Computed values

At the PBEsol on rescaled r2SCAN geometries level, an extra N atom in amorphous TiSi (in one cell, at the most stable site, with nearby atoms Si 1.85, Ti 2.08, Ti 2.09, Ti 2.10, Ti 2.14, Ti 2.16 Å away, without zero-point energy) (remark: not checked against measurements; a learned potential made the glass) shows an absorption energy per atom at the most stable site relative to N2 gas of -2.65 eV.
According to RPBE on rescaled r2SCAN geometries, an extra O atom in amorphous WSi2 (in one cell, at the most stable site, with nearby atoms Si 1.68, Si 1.71, W 2.28 Å away, without zero-point energy) (remark: not checked against measurements; the glass itself settled at a site, which makes this unsure; a learned potential made the glass) has a solution energy E_sol at the lowest-energy site (per atom, referenced to triplet O2 gas) of -2.07 eV.
According to r²SCAN, an extra N atom in amorphous Ta4N5 (in one cell, at the most stable site, with nearby atoms Ta 1.98, Ta 2.04, Ta 2.26, Ta 2.27, Ta 2.33 Å away, without zero-point energy) (remark: not checked against measurements; a learned potential made the glass) has an absorption energy per atom at the most stable site relative to N2 gas of -1.88 eV.
At the r²SCAN level, an extra H atom in amorphous Ti42Si8N50 (mean over cells, without zero-point energy) (remark: not checked against measurements; the glass itself settled at a site, which makes this unsure; a learned potential made the glass) shows an absorption energy per atom at the most stable site relative to H2 gas of -0.65 eV.